Simulation summary

HSE predicts that (Sr, Nb) co-doped monoclinic HfO₂ (P21/c) with 3.12% Sr and 6.25% Nb on the cation sites (unstressed, disorder represented by a single Hf₂₉Nb₂SrO₆₄ quasirandom cell) (remark: not checked against measurements) has a calculated band gap (counting any defect levels) of 4.61 eV. harmonic transition-state theory on rev-vdW-DF2 predicts that the reaction Si₃H₈* → SiH₃SiH₂SiH₂* + H* on Si-terminated NbSi₂(101̄2) precovered with 7.8 CH₃ per nm² (in-plane cell area 1.53 nm²) (remark: this method missed its lab check on clean surfaces' barriers; the surface itself rearranges; may include a further rebuilding of the surface; getting through the layer probably has a higher barrier) has a log10 of the reaction probability per collision from the gas (300 °C, if the layer doesn't block it) of -1.8. r²SCAN predicts that Sc on Ga's site at the threading mixed (a+c) dislocation in GaN (space group P63mc) (Burgers vector 1/3⟨11-23⟩, line along [0001], glide plane (1-100), lowest core structure found, one defect per 10.4 Å of line) (remark: this method missed its lab check in Si; may not be converged with the cell's size; the clean core glided as it trapped holes) has a binding energy to the dislocation (positive if they attract, Fermi level 0.5 eV above the valence band) of 1.33 eV and a binding energy to the dislocation (positive if they attract, Fermi level 1.99 eV above the valence band) of 1.33 eV. HSE06 on r2SCAN geometries gives an O atom (bonded to 5 In; to 4 In without the defect; 2.71 Å from the defect) at interstitial H (charge -1; as H on metal; nearest metals In at 1.8 Å, In at 1.9 Å, In at 2.9 Å, In at 3.2 Å and In at 3.3 Å) in In-Ga-O in the amorphous phase (In:Ga at. ratio 3:1) (remark: such values missed their lab check; a learned potential made the glass; usually not the lowest form at this charge) a quadrupole coupling C_Q of ¹⁷O of -2.16 MHz. PBEsol on HSE06 geometries predicts that a defect pair of Be at the B position and the N vacancy (Be_B–V_N) in hexagonal BN (at the measured lattice, charge +1, spin 1/2, about Cs symmetry, nucleus: B with 2 N at 1.38 Å, with the most spin, mean of 2 alike) (remark: this charge is never the stable one) has an isotropic ¹¹B hyperfine coupling a of 94.7 MHz, an axial ¹¹B hyperfine coupling b (A∥ = a + 2b) of 17.4 MHz, a quadrupole coupling eQVzz/h of ¹¹B of -4.26 MHz and a net spin on the atom (in its Voronoi cell) of 0.349 electrons. LC-ωPBE-D3(BJ)/SMD//B3LYP-D4 predicts that the aqueous cleavage of the Si-O bond of SiF3-OAl(OH)2(H2O) (a cluster model of a silicate of Al) by water (helped by H3PO4) (3 further explicit waters, etchant at 1 mol/L, associative path) (remark: this method missed its lab check; includes the metal's uptake of water; the metal may hold too few waters; forms with a further bridge, which can be much lower, were left out) has a Gibbs energy of the reactant complex relative to the separated reactants (25 °C) of -39.1 kJ/mol, a Gibbs energy of the first transition state relative to the separated reactants (Si-O forms and H transfer, 25 °C) of -6.0 kJ/mol, a Gibbs energy of the first intermediate relative to the separated reactants (adduct, 25 °C) of -34.1 kJ/mol, a Gibbs energy of the second transition state relative to the separated reactants (Si-O forms and H transfer, 25 °C) of 7.2 kJ/mol, a Gibbs energy of the second intermediate relative to the separated reactants (adduct, 25 °C) of -31.9 kJ/mol and a Gibbs energy of the third intermediate relative to the separated reactants (adduct, 25 °C) of -29.5 kJ/mol. binary-encounter-Bethe (BEB) theory on G0W0 levels//ωB97X-D3(BJ) gives gaseous MoO2(OiPr) (name: isopropoxodioxomolybdenum) (remark: not checked against measurements) a total electron-impact ionization cross section at 70 eV of 17.6 Å², a total electron-impact ionization cross section at 100 eV of 17.6 Å², a total electron-impact ionization cross section at 200 eV of 14.6 Å², a total electron-impact ionization cross section at 500 eV of 8.86 Å² and a total electron-impact ionization cross section at 1000 eV of 5.45 Å². r2SCAN+rVV10 predicts that hydroxylated monoclinic ZrO₂(001) (7.5 bridging OH per nm²) with adsorbed CF₂ (associative (non-dissociative) adsorption at 0.93 nm⁻²) (remark: not checked against measurements; at best metastable, as a reacted form is lower in r2SCAN+rVV10) has an adsorption energy (negative if bound) of -1.53 eV. r2SCAN on r2SCAN+rVV10 geometries gives a surface Ge atom (bonded to 3 Ge, and to O of the adsorbate; 0.6 Å below the adsorbate-free surface's top heavy atom) beside intact adsorbed hexafluoroacetylacetone (enol) on adsorbate-free Ge(100) with buckled Ge-Ge dimers in a p(2×2) arrangement (surface coverage 0.78 nm⁻²) a Bader charge of Ge (ground state) of 0.52 e and a Bader charge of Ge (with the core hole, counting its charge) of 0.30 e. r²SCAN predicts that a Si dangling bond (backed by two Si and one O) near the interface of HfO2 on Si(001) (0.4 Å into the Si from interface 1, the upper (001) face of Si against HfO2, total charge 0, reaction: Si• + NH3 → Si-NH2 + H) (remark: one path at one site in one model; the bonds that change differ from those named; the released atom ends up bonded, not free; the products have a lower arrangement; not checked against measurements) has an energy of the final state relative to the neutral dangling bond alone and NH3 in the gas of 0.15 eV. r2SCAN with a full core hole predicts that an O atom (neighbours Zn at 1.95 Å (which has 4 O), Zn at 2.02 Å (4 O), In at 2.14 Å (5 O), In at 2.35 Å (5 O)) in In-Ga-Zn oxide (amorphous, 2:1:3 metal atomic ratio) (pristine, quenched model 2, 1 eV broadening, energies calibrated against the measured ZnO peak) (remark: not checked against measurements; a learned potential made the glass) has a peak cross-section of the O K-edge absorption (1st of 2 peaks) of 1.17 Mb and a peak cross-section of the O K-edge absorption (2nd of 2 peaks) of 0.53 Mb. r²SCAN predicts that an ordered alloy formed by replacing 1 out of every 16 Si atoms with N in Si (space group Fd3̄m, #227) (R3m Si₁₅N cell, zero net charge, (111)[112̄] shear deformation with all other strains free to relax) (remark: the cell distorts with no load, and only one orientation of that was followed) has a true shear stress (at 15.8% shear strain) of 5.31 GPa and a true shear stress (at 16.2% shear strain) of 5.32 GPa. optB86b-vdW predicts that a bilayer of GaSe-type Ga2SSe (S-Ga-Ga-Se from the bottom) on GaS midway between AbbA BccB and AbbA CaaC stacking (stacking written from the bottom layer up, anion sites capitalized, lattice mismatch fully accommodated by strain) (remark: not checked against measurements; sensitive to the choice of valence shells) has an energy relative to AbbA BccB stacking of 14.72 meV per unit cell and an interlayer spacing between the facing atomic planes of 3.228 Å. HSE06 ΔSCF on r2SCAN+rVV10 geometries gives an F atom (bonded to Si of the surface; F-surface Si 1.62 Å; one of 2 alike) of reacted ClF3 (split into Cl (on Si) and 3 × F (on Si)) on Si0.5Ge0.5(100)-(2×1), with one H on each dimer atom (coverage 0.82 per nm²) (remark: not checked against measurements; one random arrangement of the alloy; other products may be lower) a core-level F 1s binding-energy shift (relative to F bonded to Cl in gaseous ClF3, a mean over 3 such atoms) of -3.07 eV. r2SCAN on HSE06 geometries gives Hg at the Sn position (Hg_Sn) in cassiterite (SnO₂) (charge -1, spin 1/2, about C2h symmetry, nucleus: Hg with 6 O at 2.14 to 2.31 Å, part of the defect and with the most spin) (remark: the isotropic part lacks core polarization) an isotropic ¹⁹⁹Hg hyperfine coupling a of -1197 MHz and an axial ¹⁹⁹Hg hyperfine coupling b (A∥ = a + 2b) of -161 MHz. ωB97X-D3(BJ) gives gaseous VCl3(NiPr2) (name: trichloro(diisopropylamido)vanadium) a shortest V-Cl distance (center to ligand) of 2.156 Å, a longest V-Cl distance (center to ligand) of 2.177 Å, a V-N distance of 1.765 Å, a smallest Cl-V-Cl angle of 108 degrees, a largest Cl-V-Cl angle of 116 degrees and a smallest Cl-V-N angle of 106 degrees. HISS gives Ge at the Zn position (Ge_Zn) in sphalerite (ZnS) (spin-polarized, total moment 0 μB at charge state +2 and 1 μB at charge state +1) a mass-weighted displacement ΔQ between the charge states (+2/+1) of 2.46 amu^½ Å and a largest displacement of an atom between the charge states (+2/+1) of 0.17 Å. r²SCAN gives an extra La atom in amorphous CaMgSi2O6 (charge +3, mean over cells' lowest sites) (remark: this method missed its lab check; a learned potential made the glass) a distance from La to its nearest atom of 2.28 Å. r²SCAN gives an In atom (bonded to 5 O; 2.85 Å from the defect) at interstitial H (charge +1; as a hydroxyl; nearest metals Zn at 2.4 Å, In at 2.7 Å, In at 2.8 Å, In at 3.0 Å and In at 3.5 Å) in In-Zn-O in the amorphous phase (In:Zn at. ratio 5:1) (remark: such values missed their lab check, which had only other elements; a learned potential made the glass; the sign means little, as η is near 1) a quadrupole coupling C_Q of ¹¹⁵In of -215 MHz and a field-gradient asymmetry η of 0.99. r²SCAN predicts that an O vacancy with added H near the interface of orthorhombic Hf₀.₅Zr₀.₅O₂(100) on amorphous SiO₂ (5.7 Å deep in a-SiO₂, measured from interface 1) (remark: one site in one model; includes a wider rearrangement of the stack; the passivant doesn't stay bonded at the defect; not checked against measurements) has a binding energy (positive if bound) relative to a free H atom (Fermi level at the VBM of orthorhombic Hf0.5Zr0.5O2) of 3.39 eV. r2SCAN+rVV10 gives the removal of one surface atom as AlF3(g) on initially clean α-Al₂O₃(11̄02) after 1:2 replacement of oxygen by fluorine (4.1 O nm⁻² replaced) (surface area of 1.22 nm² per cell) (remark: not checked against measurements; a rebuilt layer, which a real surface needn't reach; an upper bound) a removal energy (at the easiest site found, with any ligands taken from the surface) of 4.66 eV. ωB97M-V/SMD//B3LYP-D4 gives the aqueous reaction NH2OH + H16O2Si10 (SMILES O[Si]1(O)[SiH]2[SiH2][SiH]3[SiH2][SiH]([SiH2]2)[SiH2][SiH]1[SiH2]3) → H19NO3Si10 (SMILES NO[Si](O)(O)[SiH]1[SiH2][SiH]2[SiH2][SiH2][SiH2][SiH]([SiH2]2)[SiH2]1) (undissociated molecules at 1 mol/L in pure water, no explicit solvent) (remark: checked against only a few measurements) a Gibbs energy of reaction at 25 °C of -67.9 kJ/mol and an electronic energy of reaction of -108.5 kJ/mol. GGA-PBEsol gives O diffusion along the Σ19 (116)[1-10] symmetric tilt grain boundary in bcc Mo (remark: the same calculation in r2SCAN missed its lab check; the path in the bulk is nearly flat, and its top is unsure) an activation energy in the easiest direction minus the bulk's of 0.62 eV and an activation energy in the easiest direction minus the bulk's, plus the segregation energy of -2.02 eV. ωB97X-D3(BJ) predicts that gaseous PtCl2(cod)⁺ (doublet, cation of: dichloro(1,5-cyclooctadiene)platinum) has a zero-point energy of 5.135 eV.